| formula | space group | functional | remark | result |
|---|---|---|---|---|
| Gd₃ONSe₂ | C2/m, #12 | r²SCAN | the magnetic order is undecided | magnetic moment 0.0 μB per atom |
| CrLa₂N₃ | Immm, #71 | r2SCAN+rVV10 | - | density 6.79 g/cm³; energy above competing phases 44 meV/atom; cohesive energy 5.75 eV/atom; states at Fermi level 0.24 per eV per atom |